First-principles data

According to r²SCAN+rVV10 shifted to the HSE06 gap, Rb2CaCe2S6 (C2/m) has a static refractive index n(0) of 2.20, a high-frequency relative permittivity of 4.83, a refractive index n (λ = 589 nm) of 2.40, a birefringence Δn at long wavelengths of 0.216, a 589 nm birefringence of 0.343 and a direct absorption edge (α = 1 μm⁻¹) of 2.68 eV.